Crystal  Symmetry  Functional  Result
InSnP₁₄  Pnma  r2SCAN  electrons per atom (filled shells, Sn 5p) 2.0; band centre from the Fermi level (filled shells, Sn 5p) -4.36 eV; electrons per atom (filled shells, P 3p) 3.4; band centre from the Fermi level (filled shells, P 3p) -5.41 eV
ScTiSnC  P3̄m1  r2SCAN  electrons per atom (filled shells, Sc 3d) 1.8; band centre from the Fermi level (filled shells, Sc 3d) -2.39 eV; electrons per atom (filled shells, Ti 3d) 2.8; band centre from the Fermi level (filled shells, Ti 3d) -2.47 eV; electrons per atom (filled shells, Sn 5s) 1.5; band centre from the Fermi level (filled shells, Sn 5s) -7.44 eV
Li₂CeBiS₄  P2/m  r2SCAN  electrons per atom (filled shells, Ce 5d) 1.8; electrons per atom (filled shells, Ce 4f) 1.2; band centre from the valence band top (filled shells, Ce 4f) -0.36 eV; electrons per atom (filled shells, Bi 6s) 2.0; band centre from the valence band top (filled shells, Bi 6s) -11.13 eV; electrons per atom (filled shells, Bi 6p) 2.1
Y8AgIn3  P63mc  r2SCAN  electrons per atom (filled shells, Y 4d) 2.0; band centre from the Fermi level (filled shells, Y 4d) -1.50 eV; electrons per atom (filled shells, Ag 4d) 9.7; band centre from the Fermi level (filled shells, Ag 4d) -5.34 eV; electrons per atom (filled shells, In 5s) 1.2; band centre from the Fermi level (filled shells, In 5s) -5.85 eV
Sc₄Cu₂AgAl  R3̄m  r2SCAN  electrons per atom (filled shells, Sc 3d) 1.9; band centre from the Fermi level (filled shells, Sc 3d) -1.77 eV; electrons per atom (filled shells, Cu 3d) 9.7; band centre from the Fermi level (filled shells, Cu 3d) -3.18 eV; electrons per atom (filled shells, Ag 4d) 9.7; band centre from the Fermi level (filled shells, Ag 4d) -5.67 eV
Fe₂ScSnO₆  P1  r²SCAN+U  electrons per atom (filled shells, Fe 3d) 5.9; band centre from the valence band top (filled shells, Fe 3d) -5.05 eV; electrons per atom (filled shells, Sc 3d) 1.2; band centre from the valence band top (filled shells, Sc 3d) -4.47 eV; electrons per atom (filled shells, Sn 5s) 0.6; band centre from the valence band top (filled shells, Sn 5s) -7.93 eV
Zr₃Fe₂Pd  P4/mmm  r2SCAN  electrons per atom (filled shells, Zr 4d) 3.1; band centre from the Fermi level (filled shells, Zr 4d) -2.22 eV; electrons per atom (filled shells, Fe 3d) 6.9; band centre from the Fermi level (filled shells, Fe 3d) -1.79 eV; electrons per atom (filled shells, Pd 4d) 9.2; band centre from the Fermi level (filled shells, Pd 4d) -3.86 eV
Sr2CrNpO6  P-1  r²SCAN+U  electrons per atom (filled shells, O 2p) 4.9; band centre from the valence band top (filled shells, O 2p) -3.29 eV
La₂ScSi₂  Immm  r2SCAN  electrons per atom (filled shells, La 5d) 2.2; band centre from the Fermi level (filled shells, La 5d) -1.76 eV; electrons per atom (filled shells, La 4f) 0.1; band centre from the Fermi level (filled shells, La 4f) -1.41 eV; electrons per atom (filled shells, Sc 3d) 1.7; band centre from the Fermi level (filled shells, Sc 3d) -1.47 eV
Tl₄SClF  P2₁/m  r²SCAN+rVV10  electrons per atom (filled shells, Cl 3p) 5.4; band centre from the valence band top (filled shells, Cl 3p) -2.92 eV; electrons per atom (filled shells, F 2p) 5.6; band centre from the valence band top (filled shells, F 2p) -4.70 eV
CsK2VSe4  I-42m  r²SCAN+rVV10  electrons per atom (filled shells, Se 4p) 4.8; band centre from the valence band top (filled shells, Se 4p) -1.35 eV
Ca₂In₉Sn  P4/mmm  r2SCAN  electrons per atom (filled shells, Sn 5p) 2.2; band centre from the Fermi level (filled shells, Sn 5p) -3.40 eV